HSE06 on r2SCAN geometries predicts that an interstitial Hf atom in amorphous hydrogenated silicon nitride, a-SiN:H, containing 20 at.% H (Fermi level at mid-gap) (remark: not checked against measurements; the glass is a bond-switching model; no lower charge was tried) has a minimum-energy charge state q of 0.00 e.
r2SCAN+rVV10//rev-vdW-DF2 predicts that the reaction HCl* → Cl* + H* on Ni-terminated δ-Ni2Si(100) (axes b < a < c) precovered with 5.7 Cl per nm² (1.05 nm² cell) (remark: the same calculation in rev-vdW-DF2 missed its lab check on clean surfaces' barriers; an adsorbed state may be short-lived) has an E_a from the adsorbed reactant of 0.34 eV.
harmonic transition-state theory on RPBE//rev-vdW-DF2 gives the reaction SiCl4* → SiCl3* + Cl* on Si-terminated IrSi(011) (axes b < a < c) precovered with 3.8 PF3 per nm² (1.57 nm² cell) (remark: may be too fast, as any rise to the separated fragments isn't counted) a log10(reaction probability per collision from the gas) at 300 °C, site blocking by the layer ignored of -28.0.
PBE0-D3(BJ)/SMD//B3LYP-D4 gives Si–N bond cleavage in SiF3-NHSiH3 (silicon nitride cluster model) via acid hydrolysis with aqueous H3O⁺ (2 further explicit waters, etchant at 1 mol/L, associative path) (remark: this method missed its lab check) a ΔG(INT3, adduct) vs. separated reactants at 25 °C of 4.9 kJ/mol, a Gibbs energy ΔG of the fourth TS (silicon–oxygen bond cleavage and hydrogen transfer) relative to the separate reactants at 25 °C of 38.2 kJ/mol, a Gibbs free energy of the fourth intermediate (adduct) relative to the separated reactants at 25 °C of 4.9 kJ/mol, a Gibbs energy of the fifth transition state relative to the separated reactants (Si-N breaks and 2 H transfers, 25 °C) of 28.5 kJ/mol and a Gibbs free energy of the product complex relative to the separated reactants at 25 °C of -40.0 kJ/mol.
PBEsol gives polar orthorhombic (Pca21) HfO2 with Lu on 6.25% of the cation sites and compensating vacancies on 1.56% of the O sites ((001) film at +2% biaxial strain, one quasi-random Hf30Lu2O63 cell) (remark: not checked against measurements) a mean static dielectric constant at fixed strain of 24.5, a clamped out-of-plane dielectric constant of the film (static) of 24.5, an average high-frequency dielectric constant ε_∞ of 5.06, a clamped static relative permittivity along a (long axis) of 21.2, an ε_22(0), electronic plus ionic, at fixed strain of 27.7 and a static relative permittivity ε_r along the polar c-axis at constant strain of 24.5.
r²SCAN predicts that interfacial Cu at coincident Mo(110)/Ti(0001) (one solute atom per 1.05 nm², matched at 15:14 surface cells, rotated by 0.4°, Ti strained by 1.4% and -0.6%) (remark: this method missed its lab check; an idealized interface, with no sites tried inside the Ti; the partner has distorted; may depend strongly on the coverage; the host has moments that may be an artifact) has a Rice-Wang embrittlement energy per solute atom, signed negative for embrittlers and positive for cohesion enhancers, solute ending up on the Ti fracture surface of 0.79 eV and a change in ideal work of separation per area, solute remaining on the Ti surface of 0.12 J/m^2.
PW6B95-D3(BJ)//ωB97X-D3(BJ) gives the gas-phase abstraction Ir(acac)(CO)2 + O → Ir(CH3C(O)CHC(CH2)O)(CO)2 + OH (acac: acetylacetonate) (remark: the same calculation in ωB97M-V missed its lab check on transition metals' reaction enthalpies) a ΔH_rxn at 298 K of -39.4 kJ/mol.
rev-vdW-DF2 predicts that HI on Mo(110) with 1.8 preadsorbed CH2CHCHCH2 per nm² (1.12 nm² cell) (remark: the layer has a lower arrangement that the search missed) has a shortest interfacial I–Mo bond, adsorbate I to surface Mo of 2.82 angstrom and a d_I–H of the adsorbed species of 1.80 angstrom.
r2SCAN ΔSCF on HSE06 geometries predicts that a Ga atom (bonded to 3 N at 1.96 to 2.00 Å; 1.9 Å from the defect's centre; 0.9 Å into the Al0.25Ga0.75N from the interface at the N face (000-1) of GaN) at an N vacancy (charge 0; spin moment 1 μB; 1.6 Å into the Al0.25Ga0.75N from the interface at the N face (000-1) of GaN) in a stack of Al0.25Ga0.75N grown pseudomorphically on GaN(0001) (remark: atoms' shifts narrowly missed their lab check; one small model of the interface; the alloy is an ordered stand-in; the mean of any spin-split line) has a defect-induced shift in the Ga 2p binding energy of the same atom of -0.32 eV.
r2SCAN+rVV10 predicts that the In_n cluster (n = 3) on silylated α-cristobalite SiO2(101) (OSiMe3 coverage 2.4 nm⁻², OH coverage 2.4 nm⁻²) (lowest flat-lying form) (remark: the flat form isn't level) has a minimum In–In distance within the cluster of 2.83 angstrom, a shortest distance to a surface H atom of 2.96 angstrom, an overall charge state of the cluster from Bader charge analysis of 0.10 e, a total Hirshfeld spin moment of the cluster of 0.9 μB and a cluster–support adhesion energy, E_adh (gas-phase cluster fixed in the adsorbed geometry as reference, positive for binding) of 0.40 eV.
DD-RSH-CAM predicts that Be_{Sn} in ordered inverse spinel Zn2SnO4 (P4_122, No. 91) (remark: this charge state isn't settled) has a d_min(Be–O), q = +2 of 1.59 angstrom, an off-center displacement of Be (charge state +2) of 0.84 angstrom, a d_min(Be–O), q = +1 of 1.61 angstrom, an off-center displacement of Be (charge state +1) of 0.75 angstrom, a d_min(Be–O), q = -1 of 1.55 angstrom and an off-center displacement of Be (charge state -1) of 0.95 angstrom.
PBEsol predicts that perovskite CaTiO3 with 2 K on the Ca site and 1 O vacancy in 8 formula units (lowest arrangement found, stress-free, space group Pm, pseudocubic axes a ≤ b ≤ c) (remark: not checked against measurements; the perovskite cell's tilts and polarity may come from its cation order; the cell is polar, so this may be a frozen ferroelectric's response; includes local shifts around the defects) has an ionic polarisation (point-charge model, formal valences) of 14.3 μC/cm².